Formula & Case & Functional & Remark & Result \\
\hline
gaseous CF2=CH & name: 2,2-difluorovinyl radical & ωB97M-V//ωB97X-D3(BJ) & not checked against measurements & first vertical ionization energy 10.55 eV; EA_v 1.29 eV; negative-ion vertical detachment energy 2.61 eV \\
gaseous BH2(NHtBu) & name: (tert-butylamino)borane & PBE0-D3(BJ)//ωB97X-D3(BJ) & - & first vertical ionization energy 9.69 eV \\
gaseous GaMeI2 & name: diiodo(methyl)gallium & PBE0-D3(BJ)//ωB97X-D3(BJ) & - & first vertical ionization energy 9.07 eV \\
gaseous Sb(NH2)3 & name: triamidoantimony & B2GP-PLYP-D3(BJ)//ωB97X-D3(BJ) & not checked against measurements & first vertical ionization energy 8.77 eV; adiabatic ionization energy (AIE) 8.12 eV \\
gaseous SiI & name: iodosilylidyne radical & r2SCAN-D4//ωB97X-D3(BJ) & not checked against measurements & first vertical ionization energy 7.39 eV; EA_v 1.43 eV; electron affinity E(optimized neutral) − E(optimized anion) 1.62 eV; negative-ion vertical detachment energy 1.71 eV \\
gaseous Bi(NH2)2 & name: diamidobismuth & CCSD(T)//ωB97X-D3(BJ) & not checked against measurements & first vertical ionization energy 6.85 eV; adiabatic ionization energy (AIE) 6.56 eV; EA_v 0.62 eV; electron affinity E(optimized neutral) − E(optimized anion) 1.16 eV; negative-ion vertical detachment energy 1.27 eV \\
gaseous MgEt2 & name: diethylmagnesium & r2SCAN-D4//ωB97X-D3(BJ) & not checked against measurements & first vertical ionization energy 7.53 eV; adiabatic ionization energy (AIE) 7.13 eV; electron affinity E(optimized neutral) − E(optimized anion) 0.30 eV; negative-ion vertical detachment energy 0.67 eV \\
gaseous ReO2 & name: rhenium dioxide & PBE0-D3(BJ)//ωB97X-D3(BJ) & - & first vertical ionization energy 9.91 eV \\
gaseous BF3(NH3) & name: amminetrifluoroboron & r2SCAN-D4//ωB97X-D3(BJ) & not checked against measurements & first vertical ionization energy 12.44 eV; IP_ad (cation is a complex of weakly interacting fragments) 10.48 eV \\
gaseous CaO & name: calcium monoxide & r2SCAN-D4//ωB97X-D3(BJ) & not checked against measurements & first vertical ionization energy 6.91 eV; adiabatic ionization energy (AIE) 6.73 eV; EA_v 0.78 eV; electron affinity E(optimized neutral) − E(optimized anion) 0.85 eV; negative-ion vertical detachment energy 0.88 eV \\
gaseous P(OEt) & name: ethoxophosphorus & PBE0-D3(BJ)//ωB97X-D3(BJ) & not checked against measurements & first vertical ionization energy 8.20 eV; adiabatic ionization energy (AIE) 7.81 eV; EA_v 0.47 eV; electron affinity E(optimized neutral) − E(optimized anion) 0.62 eV; negative-ion vertical detachment energy 0.73 eV \\
gaseous TiF2Cl & name: chlorodifluorotitanium & CCSD(T)//ωB97X-D3(BJ) & a large triples correction & first vertical ionization energy 9.54 eV \\
gaseous TiCl3(OSiH3) & name: trichloro(siloxo)titanium & ωB97M-V//ωB97X-D3(BJ) & not checked against measurements & first vertical ionization energy 11.44 eV; EA_v 1.92 eV; electron affinity E(optimized neutral) − E(optimized anion) 2.67 eV \\
gaseous IrO2Cl & name: chlorodioxoiridium & CCSD(T)//ωB97X-D3(BJ) & not checked against measurements & first vertical ionization energy 10.52 eV; adiabatic ionization energy (AIE) 10.41 eV; EA_v 1.95 eV; electron affinity E(optimized neutral) − E(optimized anion) 2.51 eV; negative-ion vertical detachment energy 2.97 eV \\
gaseous H2NO & name: aminoxyl radical & B2GP-PLYP-D3(BJ)//ωB97X-D3(BJ) & not checked against measurements & first vertical ionization energy 9.54 eV; adiabatic ionization energy (AIE) 9.19 eV; electron affinity E(optimized neutral) − E(optimized anion) 0.10 eV; negative-ion vertical detachment energy 0.71 eV \\
gaseous HfCpCl2 & name: dichloro(cyclopentadienyl)hafnium & PBE0-D3(BJ)//ωB97X-D3(BJ) & not checked against measurements & first vertical ionization energy 6.85 eV; adiabatic ionization energy (AIE) 6.74 eV; EA_v 0.55 eV \\